Calculations on C13H13N3O (space group Pc) with HSE06 yield a calculated bandgap of 3.94 eV.
Calculations on hexagonal PuO(CO3) (space group P63/mmc) with r²SCAN yield a NN C–O separation of 1.28 angstrom and a NN Pu–O separation of 2.06 angstrom.
With r2SCAN+rVV10, we obtain for C6H4ClIO2S (space group P21/c) a NN C–H separation of 1.08 angstrom, a nearest-neighbour C–C distance of 1.39 angstrom, a NN O–S separation of 1.43 angstrom, a NN S–Cl separation of 2.06 angstrom and a NN C–I separation of 2.09 angstrom.
With r²SCAN, we obtain for orthorhombic TiPt2Ga2 (space group Pmmn) a principal EFG component Vzz at the Ti site of -2.49 ×10²¹ V/m², a Ti-site field-gradient asymmetry parameter of 0.44, a modulus of the titanium nuclear quadrupole coupling e²Qq/h of 14.9 MHz and a highest nuclear quadrupole resonance frequency of titanium of 3.12 MHz.
Calculations on tetragonal ScZr2Ni2 (space group P4/mbm) with r²SCAN yield a shear modulus of 35.5 GPa, a Young's modulus (Y) of 97.0 GPa, a Poisson ratio (ν) of 0.37, a density of 6.48 g/cm^3, a hydrostatic bulk modulus of 121 GPa and an elastic anisotropy index Aᵁ of 0.86.
Calculations on tetragonal Y4CuAg (space group P4/mmm) with r²SCAN yield a max. atomic-sphere spin moment ms of 0.23 μB.
With r2SCAN+rVV10, we obtain for LiLaBi2 (space group P4/nmm) a La 5d PDOS per atom integrated over occupied states of 2.1, a La 4f PDOS per atom integrated over occupied states of 0.2, a barycentre of the filled part of the La 4f band referenced to the Fermi energy of -0.97 eV, a Bi 6s PDOS per atom integrated over occupied states of 1.7, a barycentre of the filled part of the Bi 6s band referenced to the Fermi energy of -10.30 eV and a Bi 6p PDOS per atom integrated over occupied states of 3.6.
With r2SCAN+U shifted to the HSE06 gap, we obtain for FeOF (space group P21/c) a n(589 nm) at 6° from the a axis of 2.00, a n (E ∥ b, λ = 589 nm) of 2.09 and a refractive index n for 589 nm light polarised almost normal to the a–b plane of 2.15.